crystal; symmetry; system; method; remark; result
carbon (C); Fd-3m; gadolinium on a lattice site, neutral, 1 unpaired electron; DFT (r2SCAN); its structure depends on the supercell's size; displacement of Gd from the lattice site 0.26 Å
(111) MgO/CaO superlattice in the rock-salt structure; -; 2 and 2 cation planes in turn, stress-free, space group R-3m; r2SCAN+rVV10; not checked against measurements; "share of O in the valence band edge 0.98; share of Ca in the conduction band edge 0.91; share of O in the conduction band edge 0.08"
interstitial boron impurity just beneath the (110) face of rhodium; -; 1.6 B atoms/nm², most stable site 2.15 to 4.3 Å deep; rev-vdW-DF2; -; "vibrational frequency of B in the fixed host (lowest of three modes) 635 cm⁻¹; vibrational frequency of B in the fixed host (middle of three modes) 638 cm⁻¹; vibrational frequency of B in the fixed host (highest of three modes) 638 cm⁻¹"
*N2H4 → *NH2NH + *H on Mo(110) predosed with iodine to 6.2 atoms nm⁻²; -; 1.12 nm² cell; optB88-vdW//rev-vdW-DF2; the same calculation in rev-vdW-DF2 missed its lab check on clean surfaces' barriers; "activation barrier from the adsorbed reactant 0.84 eV; reverse activation barrier from the separately adsorbed products 1.79 eV; energy of the transition state less that on the clean surface, both relative to the gas 0.77 eV"
interstitial O near the interfaces of the HfO2/SiO2 stack on Si(001); -; 0.9 Å into the amorphous HfO2 from interface 2, the first interface of SiO2 with HfO2, bonded to 1 Hf + 1 O + 1 Si at charge 0, bonded to 1 Hf + 2 Si at charge -2, Fermi level at the VBM of Si, against O2 molecules; HISS; "one site in one model; includes a wider rearrangement of the stack; not converged with the cell's size; not checked against measurements"; formation energy (charge 0) 0.97 eV
V_O with added N near the a-SiO2/a-InGaZnO4 interface (model 2); -; 1.2 Å into the amorphous InGaZnO4 from interface 1; TASK; "one site in one model; the defect moves or rebonds away from this site; an unsure charge correction; its depth differs with its charge; the same calculation in HSE06 missed its lab check"; transition level above valence band of amorphous InGaZnO4 (+4/+1) 1.03 eV
amorphous InZnO_x (In/Zn = 1/2); -; "Zn atom (bonded to 5 O; to 4 O without the defect; 3.31 Å from the defect) at interstitial H (charge +1; as a hydroxyl; nearest metals Zn at 2.4 Å, Zn at 2.4 Å, Zn at 2.5 Å, Zn at 2.6 Å and In at 2.6 Å)"; DFT (r2SCAN); "not checked against measurements; a learned potential made the glass; without the cell's charged background, about 0.2 eV higher per unit of positive charge; with the core hole its sign may differ"; "initial-state Zn 1s binding-energy shift (relative to its element's mean in the defect-free film) 0.02 eV; initial-state Zn 1s binding-energy shift (relative to the same atom without the defect) 0.03 eV"
wurtzite GaN with 8.33% Zn and 8.33% Zr on the cation sublattice; -; (0001) film at 0% biaxial strain, one quasi-random Ga40Zn4Zr4N48 cell, uniform polarization reversal through the layered hexagonal structure; DFT (LDA); not checked against measurements; "switching barrier 445.3 meV per formula unit; energy of the reversed state relative to the start, with the dopants left in place -0.5 meV per formula unit; spontaneous polarization (half the charge switched along c) 128.9 μC/cm²"
(Al, Nb) co-doped Ruddlesden-Popper Sr5Ti4O13 (1 Al and 1 Nb on Ti sites per 2 formula units); -; lowest arrangement found, stress-free, space group C2, the ideal Ruddlesden-Popper cell's axes a ≤ b; DFT-PBEsol; "not checked against measurements; includes local shifts around the defects"; "mean polar displacement of Ti along a 0.000 Å; mean polar displacement of Ti along b 0.000 Å; mean polar displacement of Ti along c 0.006 Å; ionic polarization from formal charges 0.2 μC/cm²"
amorphous Si3N4 surface terminated with 4.3 NH2 and 4.3 NH per nm²; -; etch step (*N)3Si(NH2) + HF(g) → (*N)3SiF + NH3(g) (HF replacing NH2, with a neighbouring group of the surface as the proton's relay), at the Si that starts bonded to N at 1.72, N at 1.75, N at 1.77 and N at 1.77 Å, whose 1.72 Å bond breaks, 1.16 nm² cell; HSE06-D3(BJ)//r2SCAN+rVV10 with a CCSD(T) cluster correction; "not checked against measurements; its edge-sharing tetrahedra may be unusually reactive; one patch of a glass that a learned potential made; one site of one small amorphous model; the surface is metastable, as it has a lower form"; "reaction energy (from the separated reactants to the separated products) -1.00 eV; reaction energy (from the separated reactants to the adsorbed products, before desorption) -1.21 eV; desorption energy of the gaseous product 0.22 eV"
non-crystalline In–Ga–Zn oxide with [In]:[Ga]:[Zn] = 10:1:1; -; hydroxyl's H at interstitial H (charge +1); HSE06 on r2SCAN geometries; "such values missed their lab check, which had only other elements; a learned potential made the glass; some sites aren't minima in HSE06; some sites include a lasting rearrangement of the glass"; "size of the quadrupole coupling C_Q of ²H (mean over 28 sites) 0.239 MHz; size of the quadrupole coupling C_Q of ²H (lowest of 28 sites) 0.112 MHz; size of the quadrupole coupling C_Q of ²H (highest of 28 sites) 0.301 MHz; scatter (1σ) of the size of the quadrupole coupling C_Q of ²H (over 28 sites) 0.051 MHz; size of the quadrupole coupling C_Q of ²H (mean over the 6 sites where its O is bonded to 2 In) 0.266 MHz; size of the quadrupole coupling C_Q of ²H (mean over the 7 sites where its O is bonded to 2 In and 1 Zn) 0.235 MHz"
clean monoclinic HfO2(-111) surface; -; "surface Hf atom (bonded to 6 O, and to N of the adsorbate; 1.3 Å below the adsorbate-free surface's top heavy atom; one of 2 alike) beside reacted benzotriazole (split into C6H4N3 (on Hf) and H (on O)), coverage 0.76 per nm²"; PBEsol ΔSCF on r2SCAN+rVV10 geometries; "its lab check passed, but had no case like this; other products may be lower; less sure for a transition metal in a compound"; core-level Hf 4f7/2 binding-energy shift (relative to the substrate's own line) -0.07 eV
sapphire (alumina); -; platinum-for-aluminum substitution, net spin 0 μB at charge +1 and 1 μB at charge 0; DD-r2SCAN; such values missed their lab check; "emission width at 0 K (electron capture at charge +1) 0.87 eV; emission width at 0 K (hole capture at charge 0) 0.80 eV"
WCl5 adsorbed on a bare GaN(10-10) slab; -; coverage 1.01 per nm², intact; rev-vdW-DF2//r2SCAN+rVV10; "not checked against measurements; at best metastable, as a reacted form is lower in r2SCAN+rVV10"; adsorption energy (negative if bound) -3.89 eV
aqueous cleavage of the Ga-O bond of [Ga(OH)3-OSi(OH)3]⁻ (a cluster model of a silicate of Ga) by F⁻; -; 3 further explicit waters, etchant at 1 mol/L, a path on which the metal first binds the new group; LC-ωPBE-D3(BJ)/SMD//B3LYP-D4; "this method missed its lab check; continuum solvation is poor at so high a charge; includes the metal's uptake of water; the metal may hold too few waters; forms with a further bridge, which can be much lower, were left out"; Gibbs energy of the product complex relative to the separated reactants (25 °C) 49.8 kJ/mol
hydrogen-passivated Si(100)-2×1 surface with a single H on every dimer atom; -; "C atom (in C5H7CuO2; bonded to 3 H and C; one of 2 alike) of the adsorbed product of the step Si-H* + Cu(acac)2 → Si-Cu(acac)* + Hacac, coverage 0.85 per nm²"; r2SCAN ΔSCF on r2SCAN+rVV10 geometries; "its lab check passed, but had no case like this; the product may have lower forms"; core-level C 1s binding energy (from the vacuum level of the adsorbate-free surface, calibrated to one measured line) 289.66 eV
α-quartz SiO2(0001) slab with geminal silanols at 9.7 per nm²; -; "band of the Si-O stretch of OH bonded to Si (mixed with the antisymmetric Si-O stretch of OH bonded to Si; the higher in wavenumber of 2 such; 3 modes per cell) at the reacting site after the step O-H* + HfCl4 → O-HfCl3* + HCl, 1.4 nm² cell"; rev-vdW-DF2; "not checked against measurements; the product may have lower forms"; infrared intensity (per cell, field normal to the surface) 49 km/mol
hexagonal lanthanum oxide; P-3m1; pair made of an oxygen monovacancy and a zirconium-for-lanthanum substitution, charge -2, spin 3/2, on the O site with 4 La at a mean 2.39 Å, about C3v symmetry, nucleus: La with 7 O at 2.36 to 2.79 Å, 3.7 Å from the atom with the most spin; r2SCAN on HSE06 geometries; -; net spin on the atom (in its Voronoi cell) 0.153 electrons
OH-terminated MgO(111) with a bridging OH density of 13.1 nm⁻²; -; Mo atom (bonded to 2 O and 2 Cl, and to O of the surface) of intact adsorbed MoO2Cl2, coverage 1.09 per nm²; r2SCAN on r2SCAN+rVV10 geometries; a bond of the surface opens; Bader charge of Mo (ground state) 2.54 e
O2 adsorbed on Si/Ti-terminated C54-TiSi2(131) (axes a < b < c); -; -; detailed balance with unit sticking on rev-vdW-DF2; "this method missed its lab check on binding energies; some starts fell apart, so it may be short-lived"; "log10 of the desorption rate constant in s⁻¹ (200 °C) -16.8; log10 of the desorption rate constant in s⁻¹ (300 °C) -11.0; log10 of the desorption rate constant in s⁻¹ (400 °C) -7.0"
Si40O70 model of amorphous SiOₓ with x = 1.75; -; reaction Si-Si + HBr → Si-Br + H-Si of one molecule with one Si-Si bond, at one 2.32 Å bond picked as typical, with the attacked Si bonded to 3 O and 1 Si, and the leaving Si to 2 O and 2 Si at angles of 106°, 106° and 117° to the bond; PBE0-D3(BJ) on r2SCAN+rVV10 geometries; "barely checked against measurements; the glass is a bond-switching model; other bonds change too; probably about 0.2 eV too low, to judge by coupled cluster on molecules"; "transition-state energy (relative to the free gas and the empty glass) 2.90 eV; activation barrier (from the molecule's lowest state beside the bond) 1.20 eV"
tetragonal strontium titanate; I4/mcm; pair made of a scandium-for-titanium substitution and a sodium-for-strontium substitution, charge -1, spin 1/2, about C1 symmetry, nucleus: Na with 9 O at 2.52 to 2.89 Å, part of the defect, 2.74 Å from the atom with the most spin; PBEsol on HSE06 geometries; "this charge is never the stable one; some of the distortion may be the host's own"; "quadrupole coupling eQVzz/h of ²³Na 0.57 MHz; net spin on the atom (in its Voronoi cell) -0.001 electrons"
gaseous TiF3(OH); -; name: trifluoro(hydroxo)titanium; binary-encounter-Bethe (BEB) theory on G0W0 levels//ωB97X-D3(BJ); not checked against measurements; "electron-impact ionization rate coefficient (Maxwellian electrons, kT = 2 eV) 3.2e-17 m³/s; electron-impact ionization rate coefficient (Maxwellian electrons, kT = 3 eV) 5e-16 m³/s; electron-impact ionization rate coefficient (Maxwellian electrons, kT = 5 eV) 5.3e-15 m³/s; electron-impact ionization rate coefficient (Maxwellian electrons, kT = 10 eV) 3.9e-14 m³/s"
hafnium silicate (HfSiO4); I41/amd; pair made of a titanium-for-hafnium substitution and an aluminum-for-silicon substitution, in its lowest form at each charge; HSEsol; "the supercell may bias an open shell's anisotropy; not checked against measurements"; "slope of the formation energy with tensile biaxial strain in the (001) plane (charge +1, Fermi level at the valence band top) 111 meV/%; slope of the formation energy with tensile strain under uniaxial stress along [100] (charge +1, Fermi level at the valence band top, minimum over orientations) 31 meV/%; slope of the formation energy with tensile strain under uniaxial stress along [100] (charge +1, Fermi level at the valence band top, maximum over orientations) 74 meV/%"
non-crystalline In–Ga–Zn oxide with [In]:[Ga]:[Zn] = 1:3:2; -; "In atom (bonded to 5 O; to 6 O without the defect; 3.68 Å from the defect) at an O vacancy with one H 2.2 Å away (charge -1; as H on metal; the missing O was bonded to 3 Ga; the metals nearest to the vacant site are Ga at 1.6 Å, Ga at 1.6 Å, Ga at 2.5 Å, Ga at 3.2 Å and Ga at 3.3 Å)"; DFT (r2SCAN); "not checked against measurements; a learned potential made the glass; metals trap two of the electrons, and in HSE06 such forms are almost never as stable as charge +1; without the cell's charged background, about 0.2 eV higher per unit of positive charge; with the core hole its sign may differ"; "initial-state In 1s binding-energy shift (relative to its element's mean in the defect-free film) 0.70 eV; initial-state In 1s binding-energy shift (relative to the same atom without the defect) 0.24 eV"
AlN(0001), with three F for every four top Al atoms; -; etch step *AlF + HCl(g) → *AlF-Cl + H (on 1 N), where Cl is shared with Al (HCl splitting its H-Cl bond), at a site with one Al that starts bonded to F at 1.67, N at 1.91, N at 1.93 and N at 1.93 Å, 1.00 nm² cell; rev-vdW-DF2//r2SCAN+rVV10; "not checked against measurements; other bonds change too; the polar slab has an unscreened field; the product isn't quite the equation's"; reaction energy (from the separated reactants to the product) -0.56 eV
O interstitial defect in amorphous InGaZnO4; -; charge -1, with O bonded to Ga at 1.95 Å, Ga at 2.04 Å, Zn at 2.12 Å; DFT (r2SCAN); "a learned potential made the glass; a lower form of another sort isn't counted"; Bader charge of that O -0.93 e
zinc oxide (ZnO); -; pair made of a tin-for-zinc substitution and a silver-for-zinc substitution, charge +2, spin 1/2, about C1 symmetry, nucleus: Sn with 5 O at 1.96 to 2.15 Å, part of the defect, 3.24 Å from the atom with the most spin; hybrid DFT (HSE06); -; "net spin on the atom (in its Voronoi cell) -0.001 electrons; net s spin on the atom (in its PAW sphere) -0.001 electrons; net p spin on the atom (in its PAW sphere) -0.001 electrons"
interstitial H near the interface of amorphous Al2O3 on SnO(001); -; 0.2 Å into the SnO from interface 1, bonded to 1 O at charge +1, bonded to 1 Sn at charge -1, Fermi level at the VBM of SnO, against H2 molecules; HSE06+D3(BJ); "one site in one model; not checked against measurements"; "formation energy (charge +1) -0.18 eV; formation energy (charge 0) 1.57 eV; formation energy (charge -1) 1.13 eV"
beta-silicon carbide; -; pair made of a nitrogen-for-carbon substitution and a carbon-on-silicon antisite defect, in its lowest form at each charge; DFT (r2SCAN); not checked against measurements; "relaxation volume (charge 0) -7.7 Å³; slope of the formation energy with tensile biaxial strain in the (001) plane (charge 0) 148 meV/%; slope of the formation energy with tensile strain under uniaxial stress along [110] (charge 0, minimum over orientations) -9 meV/%; slope of the formation energy with tensile strain under uniaxial stress along [110] (charge 0, maximum over orientations) 165 meV/%"
AlH(CH3)Cl* → AlH(CH3)* + Cl*, Al/Cu-terminated η2-CuAl(001), axes b < c < a; -; -; r2SCAN+rVV10//rev-vdW-DF2; this method puts whole depositions too far uphill; reaction energy (each species adsorbed separately) 0.19 eV
molybdenum monocarbide (MoC); P-6m2; rhodium diffusing by the vacancy mechanism, on C's site, paired with a vacancy of C; RPBE on r2SCAN geometries; "not checked against measurements; the host rearranges differently round the pair and the lone vacancy"; solute-vacancy binding energy (positive if they attract) 1.00 eV